DFT results

[DFT-HSE06] Rh2GaB2 (space group I4/mmm): electronic DOS in a window of about ±0.2 eV centered on the Fermi energy = 0.240 states/eV per atom
[DFT-HSE06] MoAgPt (space group I4mm): electronic DOS in a window of about ±0.2 eV centered on the Fermi energy = 0.458 states/eV per atom, Fermi-surface average of vF = 6.277 10⁵ m/s
[TM] AlB3P4 (space group R3m): electronic DOS in a window of about ±0.2 eV centered on the Fermi energy = 0.060 states/eV per atom
[DFT-HSE06] Ni2Sn (space group P4/nmm): electronic DOS in a window of about ±0.2 eV centered on the Fermi energy = 0.330 states/eV per atom
[DFT-r2SCAN] Hf2NbGe (space group P4/mmm): electronic DOS in a window of about ±0.2 eV centered on the Fermi energy = 0.672 states/eV per atom, Fermi-surface average of vF = 3.732 10⁵ m/s, orientationally averaged unscreened plasma frequency = 4.122 eV, intraband plasma frequency ωp (E ∥ ab) = 4.315 eV, ρ × λ (directional average) = 12.39 10⁻¹⁶ Ω m², bulk resistivity × MFP, basal plane = 10.90 10⁻¹⁶ Ω m²
[DFT-HSE06] HfNbCr4 (space group F-43m), +3% biaxial strain in the (110) plane, other dimensions held: electronic DOS in a window of about ±0.2 eV centered on the Fermi energy = 0.416 states/eV per atom, E_strain = 38.82 meV atom⁻¹, average in-plane stress (tensile positive) = 13.79 GPa
[HSE12+SOC] Nb3Mo2 (space group I4/mmm): electronic DOS in a window of about ±0.2 eV centered on the Fermi energy = 0.581 states/eV per atom
[WC] Y2RuSi (space group P4/mmm), on the lattice of Y2RuAl: electronic DOS in a window of about ±0.2 eV centered on the Fermi energy = 0.505 states/eV per atom, Fermi-surface average of vF = 5.372 10⁵ m/s
[r2SCAN+D3(BJ)] delta-AuSn (space group P63/mmc), +3% uniaxial strain along [1-100], other dimensions held: electronic DOS in a window of about ±0.2 eV centered on the Fermi energy = 0.326 states/eV per atom, Fermi-surface average of vF = 11.79 10⁵ m/s
[DFT-PBEsol] Cu4Si (space group I4/m): electronic DOS in a window of about ±0.2 eV centered on the Fermi energy = 0.258 states/eV per atom, Hill shear modulus = 55.45 GPa, Young's modulus E in the Hill approximation = 149.9 GPa, elastic stiffness constant C11 = 234.4 GPa, elastic stiffness constant C12 = 137.7 GPa, elastic stiffness constant C13 = 140.7 GPa
[DFT (LDA)] W2RhC (space group P6_3/mmc): electronic DOS in a window of about ±0.2 eV centered on the Fermi energy = 0.579 states/eV per atom
[DFT-PBEsol] Ca2FeCo3Si2P2 (space group C2): electronic DOS in a window of about ±0.2 eV centered on the Fermi energy = 0.492 states/eV per atom
[TM] CaAgCu (space group P4/nmm): electronic DOS in a window of about ±0.2 eV centered on the Fermi energy = 0.474 states/eV per atom
[AM05] RbCd5 (space group P6/mmm), on the lattice of RbAu5: electronic DOS in a window of about ±0.2 eV centered on the Fermi energy = 0.442 states/eV per atom
[DFT-r2SCAN] ZrGaAl2 (space group I4/mmm), at 15 GPa: electronic DOS in a window of about ±0.2 eV centered on the Fermi energy = 0.273 states/eV per atom, Fermi-surface average of vF = 7.328 10⁵ m/s
[OFR2] CuZn2Ge (space group P63/mmc): electronic DOS in a window of about ±0.2 eV centered on the Fermi energy = 0.326 states/eV per atom